{"formula": "InPt₇", "sg": "#225", "xc": "HISS", "lowest q = 0 optical phonon frequency ν_opt (minus sign if imaginary) [1/cm]": 89.02}
{"formula": "Ga₄Au₄Se₇Te", "sg": "#156", "xc": "TM", "remark": "doubtful: it includes the strain energy of another functional's geometry", "formation energy per atom [eV atom⁻¹]": 0.02}
{"formula": "TiAg₂MgSe₄", "sg": "#82", "xc": "PBEsol+DMFT", "largest persistent d-electron local moment in the paramagnet [Bohr magnetons]": 0.038, "largest instantaneous d-shell moment m_inst [Bohr magnetons]": 1.451}
{"formula": "InAl₃PBi₃", "sg": "#25", "xc": "DFT (PBEsol)", "formation energy per atom [eV atom⁻¹]": 0.00}
{"formula": "In4NPAs2", "sg": "P-4m2", "xc": "BEEF-vdW", "shear modulus (VRH average) [GPa]": 27.66, "E_VRH [GPa]": 71.65, "elastic stiffness c11 [GPa]": 102.5, "elastic stiffness c12 [GPa]": 29.52, "elastic stiffness c13 [GPa]": 45.24, "elastic stiffness c33 [GPa]": 80.52}
{"formula": "C₁₂H₁₂N₂Te₂", "sg": "#2", "case": "external pressure of 1 GPa", "xc": "HSE06+D3(BJ)", "remark": "doubtful: the cell isn't fully relaxed", "calculated min. direct gap [eV]": 2.068, "orientationally averaged effective hole mass (harmonic average) [m₀]": 1.047}
{"formula": "SnVO₄", "sg": "#109", "case": "↑↓↑↓ spin order", "xc": "DFT-LDA", "net magnetic moment μ [μB per atom]": 0.00}
{"formula": "Zn₂RuTi₃", "sg": "#123", "case": "ε_[001] = +1%, uniaxial", "xc": "MACE-MPA-0 (machine-learned potential)", "average volume per atom [Å^3/atom]": 15.3}
{"formula": "C₉H₅N", "sg": "#2", "xc": "r²SCAN+D3(BJ)", "remark": "without LO-TO splitting", "highest optical phonon frequency at Γ [1/cm]": 3212}
{"formula": "CoMoTi", "sg": "#44", "case": "same cell size and shape as WMoCo", "xc": "DFT (PBEsol)", "vt (polycrystal) [km/s]": 2.623, "Debye temperature (elastic) [K]": 366.5}
{"formula": "Au4Sn2BiSb", "sg": "P2", "xc": "DFT-LDA", "remark": "doubtful: it includes the strain energy of another functional's geometry", "formation energy per atom [eV atom⁻¹]": 0.06}
{"formula": "NiIr₇", "sg": "#225", "case": "ε_[110] = +3%, uniaxial", "xc": "PBEsol+DMFT", "calculated VBM–CBM gap [eV]": 0.00}
{"formula": "CuPt₅", "sg": "#189", "xc": "MEAM (force field)", "remark": "without LO-TO splitting", "highest optical phonon frequency at Γ [1/cm]": 182}
{"formula": "CdGe2", "sg": "R-3m", "xc": "DFT (PBEsol)", "remark": "without LO-TO splitting", "highest optical phonon frequency at Γ [1/cm]": 210}
{"formula": "V₂La₂Si₃", "sg": "#12", "xc": "vdW-DF", "remark": "doubtful: it includes the strain energy of another functional's geometry", "formation energy per atom [eV atom⁻¹]": -0.25}
{"formula": "Ge₂ZrF₈", "sg": "#12", "xc": "rev-vdW-DF2", "remark": "doubtful", "me* [m₀]": 1.34}
{"formula": "NbTaO₅", "sg": "#6", "case": "biaxial ε∥ = +1.6%, (001) plane", "xc": "HSE06 hybrid DFT", "calculated min. direct gap [eV]": 3.392}
{"formula": "V₃Nb", "sg": "#129", "xc": "DFT (PBEsol)", "calculated density [g/cm3]": 7.222, "average nearest-neighbour interatomic distance [Å]": 2.606, "a [Å]": 3.044, "unit cell dimension c [Å]": 12.19, "mean distance between the niobium site and the 13 closest atoms [Å]": 2.862}
{"formula": "MoSnS₄", "case": "two-dimensional (2D) nanosheet", "xc": "MACE-MPA-0 (machine-learned potential)", "formation energy per atom [eV atom⁻¹]": -0.34}
{"formula": "Al₅Pt₂Co", "sg": "#139", "xc": "EAM (force field)", "compression modulus [GPa]": 145}
{"formula": "AlHgSbSe", "sg": "#160", "xc": "HSE06 hybrid DFT", "calculated VBM–CBM gap [eV]": 0.53}
{"formula": "AuSbS", "sg": "#12", "xc": "r2SCAN meta-GGA", "average volume per atom [Å^3/atom]": 23.9}
{"formula": "Cu₂DySi₂", "sg": "#139", "case": "ε_[001] = -1%, uniaxial", "xc": "MS-B86bl", "remark": "doubtful: the cells may be in different spin or electronic states, so their differences needn't come from the stated change", "net magnetic moment μ [μB per atom]": 0.93}
{"formula": "AgAsF₄", "sg": "#31", "xc": "DFT (PBEsol)", "remark": "doubtful", "orientationally averaged effective hole mass (harmonic average) [m₀]": 4.360}